Calculated properties

[RPBE] Cr at the symmetric [1-210] tilt grain boundary with (10-11) boundary plane in hcp Ru, one impurity atom per 0.66 nm² (remark: only its sign in r2SCAN was checked against measurements): solute-induced change in the work of separation per solute atom in the Rice-Wang model, lowest-energy site on either fracture surface (negative = embrittling) = 0.30 eV
[ωB97M-V//ωB97X-D3(BJ)] gas-phase ion-pair formation e⁻ + SbH2(OSiMe3) → SbH2⁻ + OSiMe3⁺ (rearranged) + e⁻ (remark: not checked against measurements): thermodynamic threshold energy at 0 K = 8.01 eV
[r2SCAN+rVV10] amorphous silicon oxycarbide with 9% C and no H (modelled as Si42C10O64), reaction Si-C + HCl → Si-Cl + H-C of one molecule with one Si-C bond, mean over 3 typical bonds (remark: barely checked against measurements; the glass is a bond-switching model; probably about 0.2 eV too low, to judge by coupled cluster on molecules): saddle-point energy (isolated molecule + pristine glass taken as zero) = 3.24 eV, E_act with respect to the molecule's most favorable state next to the bond = 2.58 eV
[ωB97M-V/C-PCM//B3LYP-D4] breaking of the Ge-Si bond in a cluster model of SiGe, GeH2(OH)-SiH3, on reaction with NH2O⁻ in the aqueous phase, 3 extra explicit H2O, [etchant] = 1 M, associative pathway (remark: this method missed its lab check): free energy of the pre-reaction complex with respect to the isolated reactants at 25 °C = -2.0 kJ mol⁻¹, ΔG‡(TS1) vs. separated reactants (Ge–O formation + H transfer, 25 °C) = 18.3 kJ mol⁻¹, relative free energy ΔG of the adduct IM1 at 25 °C (separated reactants taken as zero) = 3.7 kJ mol⁻¹, ΔG‡(TS2) with respect to the separated reactants for Ge–Si bond scission at 25 °C = 69.5 kJ mol⁻¹, ΔG of the second intermediate vs. separated reactants (bond broken, new group bound to the center, 25 °C) = 61.9 kJ mol⁻¹, G(TS3, H transfer) − G(isolated reactants) at 25 °C = 72.0 kJ mol⁻¹
[rev-vdW-DF2] the reaction Si2Cl6* → SiCl2SiCl3* + Cl* on Si-terminated NbSi2(10-12) precovered with 7.8 Cl per nm², 1.53 nm² cell (remark: this method missed its lab check on clean surfaces' barriers; the surface itself rearranges; counts from the reactant's rearranged layer; only an estimate, as no saddle converged): ETS relative to the gas-phase reactant = 1.77 eV
[ωB97M-V//ωB97X-D3(BJ)] the gas-phase abstraction MoHCp(CO)3 + CH3 → MoCp(CO)3 + CH4 (remark: this method missed its lab check on activation energies): enthalpy of activation at 298 K (doublet pathway, from separated reactants) = 1.3 kJ mol⁻¹
[r²SCAN] cubic Zn4SeS3 in #215, Ga_Zn defect, alloy with an ordered atomic arrangement: number of unpaired spins in charge state +1 = 0.0, number of unpaired spins in charge state 0 = 1, number of unpaired spins in charge state -1 = 0.0
[r²SCAN] amorphous In-Zn oxide (In:Zn = 2:1), O atom (bonded to 4 In; 3.50 Å from the defect) at interstitial H (charge +1; as a hydroxyl; nearest metals Zn at 2.5 Å, In at 2.6 Å, In at 2.6 Å, Zn at 2.7 Å and In at 2.8 Å) (remark: not checked against measurements; a learned potential made the glass; without the cell's charged background, about 0.2 eV higher per unit of positive charge; with the core hole its sign may differ): O 1s BE shift (initial state only) vs. mean O BE of the defect-free film = 0.07 eV, initial-state contribution to the O 1s binding energy shift, referenced to the same atom with no defect present = 0.35 eV
[r²SCAN] amorphous InGaO_x (In/Ga = 1/1), O atom (bonded to 2 In and 1 Ga; to 1 In and 2 Ga without the defect; 2.14 Å from the defect) at an O vacancy (charge +2; the missing O was bonded to 3 In and 1 Ga; nearest metals In at 2.1 Å, Ga at 2.2 Å, In at 2.3 Å, In at 2.6 Å and Ga at 3.4 Å) (remark: such values missed their lab check; a learned potential made the glass; the sign means little, as η is near 1): ¹⁷O NMR quadrupolar coupling parameter C_Q = 6.08 MHz, quadrupole asymmetry parameter η = 0.99
[G0W0@ωB97X-D3(BJ)//ωB97X-D3(BJ)] gaseous SiMe2(NEt2), name: (diethylamido)dimethylsilicon (remark: not checked against measurements): binding energy of occupied level 1 counted down from the HOMO, degenerate levels counted once = 6.7 eV, binding energy of occupied level 2 counted down from the HOMO, degenerate levels counted once = 8.5 eV, binding energy of occupied level 3 counted down from the HOMO, degenerate levels counted once = 9.3 eV, binding energy of occupied level 4 counted down from the HOMO, degenerate levels counted once = 10.8 eV, binding energy of occupied level 5 counted down from the HOMO, degenerate levels counted once = 11.0 eV, binding energy of occupied level 6 counted down from the HOMO, degenerate levels counted once = 11.5 eV
[ωB97X-D3(BJ)] Rh(CH3O)F5 + CH3OH → Rh(CH3O)2F4 + HF protolysis transition state in the gas phase, quartet pathway: H-F distance (forming bond) = 0.94 Å, Mayer bond order (MBO) of the H–F bond being formed = 0.91
[r2SCAN+rVV10] borosilicate glass with a 4:15 molar ratio of boron to silicon (model composition Si30B8O72), one He atom, at one cell's bottleneck, in a ring of 8 Si, 2 B and 10 O atoms, centred 1.99 Å from the nearest atom of the undisturbed glass, closest contact He to O 2.23 Å (remark: not checked against measurements; the glass is a bond-switching model): permeation activation energy EP (maximum along the most favorable pathway through the glass, measured from the free gas) = 0.35 eV, migration barrier from the lowest-energy site to the highest saddle point on the most favorable path through the glass = 0.40 eV, ZPE correction to the activation energy of permeation = 0.05 eV
[r2SCAN on HSE06 geometries] monoclinic InGaZnO4 in #10, (N_O–V_In) defect complex, Ga and Zn ordered in rows, charge +1, spin 1/2, on the In site with 6 O at a mean 2.19 Å and the O site with 1 Ga and 3 In at a mean 2.15 Å, about C1 symmetry, nucleus: N with 2 O at 1.37 to 1.38 Å, part of the defect and with the most spin (remark: in a test radical the isotropic part was over 25% off the all-electron value): ¹⁴N Fermi contact hyperfine constant = 64.2 MHz, axial part b of the ¹⁴N hyperfine interaction (A∥ = a_iso + 2b) = 43.7 MHz
[r2SCAN+rVV10 on rescaled PBEsol geometries] MoSi2, step running along the [001] direction on the (110) facet, C11b structure, unreconstructed, one layer high (remark: not checked against measurements; fitted to a few narrow terraces): step-step interaction coefficient A (energy per unit length A/w², terrace width w) = 671 meV Å
[r2SCAN+rVV10] isolated Mn adatom on strained Al(111) (in-plane εxx = εyy = −3%) (remark: not checked against measurements): adatom migration barrier for hopping in the most favourable direction = 0.032 eV
[PBE0-D3(BJ)] gas-phase reaction Ag(iPr-amd) + H2O → Ag(OH) + HiPr-amd, iPr-amd: N,N'-diisopropylacetamidinato (remark: not checked against measurements): entropy of reaction at 298 K and 1 bar = 31 J/(mol K)